(1 1 0)-oriented C16H17O2N surface [P2_1]; r2SCAN+D4; surface energy 0.11 J/m2
Zn2InGaAl2Sn2N8 [Pc]; r2SCAN+rVV10; density 5.96 g/cm³; energy above competing phases 23 meV/atom; cohesive energy 4.44 eV/atom